Computed values

When monoclinic S<sub>5</sub>Sb<sub>2</sub> [P2<sub>1</sub>, no. 4] is calculated with at 0 K, r2SCAN+rVV10, the largest component of the clamped Pockels tensor is 1.63 pm/V, the maximum clamped electro-optic figure of merit n³r is 25.3 pm/V and the clamped n³r/ε in the optimal direction (ε parallel to the applied field) is 3.07 pm/V.

We ran at 0 K, r2SCAN on orthorhombic AlN<sub>2</sub>Sc [Pna2<sub>1</sub>, no. 33] and found that its largest component of the clamped Pockels tensor is 2.51 pm/V, its maximum ratio of clamped n³r to the dielectric constant in the field direction is 1.98 pm/V and its constant-strain EO figure of merit n³r in the most favorable direction is 29.8 pm/V.

We ran at 0 K, r2SCAN on InTbF₄ [Cm] and found that its largest component of the clamped Pockels tensor is 15.17 pm/V, its maximum ratio of clamped n³r to the dielectric constant in the field direction is 7.13 pm/V and its constant-strain EO figure of merit n³r in the most favorable direction is 109.5 pm/V.

When rhombohedral KNbO<sub>3</sub> [R3m, no. 160] is calculated with at 0 K, r2SCAN, the largest component of the clamped Pockels tensor is 40.46 pm/V, the constant-strain EO figure of merit n³r in the most favorable direction is 427.4 pm/V and the maximum ratio of clamped n³r to the dielectric constant in the field direction is 14.65 pm/V.

When orthorhombic F<sub>2</sub>ISb [Pca2<sub>1</sub>, no. 29] is calculated with at 0 K, r2SCAN+D4, the largest component of the clamped Pockels tensor is 35.72 pm/V, the maximum clamped electro-optic figure of merit n³r is 461.4 pm/V and the clamped n³r/ε in the optimal direction (ε parallel to the applied field) is 35.69 pm/V.